Calculated properties

r²SCAN predicts that Ga₈Al in P1̄ has a cell volume per atom of 18.1 Å^3/atom.